Simulation summary

Task: estimate the AM05 result for Ga₂NP [P3m1].
Answer: cell volume per atom 15.5 A^3/atom

Task: estimate the PBEsol result for VGe₃ [Pm3̄n] (+1.5% strain along [111], no Poisson relaxation).
Answer: net spin moment 0.39 μ_B/atom

Task: estimate the PBEsol result for Ga₂Al₂SiO₈ [C2/m] (+1.6% strain along [100], no Poisson relaxation).
Answer: CBM effective mass 0.37 m_e

Task: estimate the PBEsol result for cristobalite-type BPO4 [I-4] (+0.8% biaxial strain in the (001) plane) (remark: doubtful).
Answer: hole conductivity effective mass (directional harmonic mean) 3.687 m_e

Task: estimate the SCAN result for AuInAs2 [P4/mmm] (remark: doubtful: it includes the strain energy of another functional's geometry).
Answer: enthalpy of formation 0.26 eV atom⁻¹

Q: What does PBEsol give for a 2D sheet of ZrSe₂ (uniaxial strain εxx = +2.4%, x ∥ shortest lattice vector)?
A: The ⟨dNN⟩ is 2.669 Å, the distance between the outermost atomic planes is 3.125 Å, the shortest center-to-vertex distance in the Zr coordination polyhedron is 2.669 Å, the maximum distance from Zr to its first-shell neighbors is 2.688 Å and the in-plane transverse strain is -0.498 %.

Task: estimate the MACE-MPA-0 (machine-learned potential) result for Pb2ZrNbO6 [P4mm] (remark: without LO-TO splitting).
Answer: highest Γ-point phonon frequency 635 cm⁻¹

Task: estimate the PBE result for PbMg [R3̄m] (constrained to the InPb lattice).
Answer: elastic stiffness c33 23.37 GPa, elastic stiffness c44 3.50 GPa, Hill-averaged Poisson ratio 0.366, aggregate compressional wave velocity VP 2.218 km/s, polycrystalline transverse sound velocity 1.018 km/s and θD from the mean sound velocity 110.0 K